Computed values

Crystal, System, Functional, Remark, Segregation energy relative to a substitutional site in bulk Ru (negative = favorable segregation) [eV]
Cr at the (10-11)[1-210] symmetric tilt grain boundary of hcp Ru, "Ru-site substitution at the loosest site, GB area per solute 0.66 nm²", DFT-r2SCAN, this method missed its lab check, 0.01